DFT results

At the r²SCAN level, an O atom (bonded to 3 In and 1 Zn; 2.85 Å from the defect) at an O vacancy with one H 2.4 Å away (charge -1; as H on metal; the missing O was bonded to 3 In and 1 Ga; the metals nearest to the vacant site are Ga at 1.4 Å, In at 1.9 Å, In at 2.1 Å, In at 2.5 Å and Ga at 3.4 Å) in non-crystalline InGaZnO4 (remark: not checked against measurements; a learned potential made the glass; it may ionize in a larger cell; metals trap two of the electrons, and in HSE06 such forms are almost never as stable as charge +1; without the cell's charged background, about 0.2 eV higher per unit of positive charge; with the core hole its sign may differ) shows an initial-state O 1s core-level binding energy shift relative to the O average in the defect-free film of -0.38 eV and an O 1s binding energy shift without final-state effects, relative to the same atom in the absence of the defect of 0.12 eV.
At the r²SCAN level, an O atom (bonded to 3 Ga; 2.62 Å from the defect) at an O vacancy holding one H (charge -1; as H on metal; the missing O was bonded to 1 In, 2 Ga and 1 Zn; nearest metals Ga at 1.7 Å, Zn at 2.1 Å, In at 2.3 Å, Ga at 2.6 Å and Ga at 3.4 Å) in amorphous In-Ga-Zn-O (In:Ga:Zn = 1:4:1) (remark: not checked against measurements; a learned potential made the glass; metals trap two of the electrons, and in HSE06 such forms are almost never as stable as charge +1; includes a lasting rearrangement of the glass; without the cell's charged background, about 0.2 eV higher per unit of positive charge; with the core hole its sign may differ) shows an initial-state O 1s core-level binding energy shift relative to the O average in the defect-free film of -0.22 eV and an O 1s binding energy shift without final-state effects, relative to the same atom in the absence of the defect of 0.17 eV.
According to r²SCAN, an O atom (bonded to 3 In and 1 Ga; 3.24 Å from the defect) at an O vacancy holding one H (charge -1; as H on metal; the missing O was bonded to 2 In and 1 Ga; nearest metals Ga at 1.8 Å, In at 2.0 Å, In at 2.4 Å, In at 3.4 Å and In at 3.5 Å) in amorphous indium gallium oxide with an atomic In:Ga ratio of 2:1 (remark: not checked against measurements; a learned potential made the glass; it may ionize in a larger cell; metals trap two of the electrons, and in HSE06 such forms are almost never as stable as charge +1; includes a lasting rearrangement of the glass; without the cell's charged background, about 0.2 eV higher per unit of positive charge; with the core hole its sign may differ) has an initial-state O 1s core-level binding energy shift relative to the O average in the defect-free film of 0.27 eV and an O 1s binding energy shift without final-state effects, relative to the same atom in the absence of the defect of 0.13 eV.
At the r²SCAN level, an O atom (bonded to 3 In and 1 Ga; 3.99 Å from the defect) at an O vacancy (charge 0; the missing O was bonded to 2 In and 1 Ga; nearest metals In at 1.4 Å, Ga at 1.8 Å, In at 2.9 Å, In at 3.3 Å and Zn at 3.5 Å) in amorphous In-Ga-Zn-O (In:Ga:Zn = 3:1:1) (remark: not checked against measurements; a learned potential made the glass; includes a lasting rearrangement of the glass; with the core hole its sign may differ) shows an initial-state O 1s core-level binding energy shift relative to the O average in the defect-free film of 0.58 eV and an O 1s binding energy shift without final-state effects, relative to the same atom in the absence of the defect of 0.07 eV.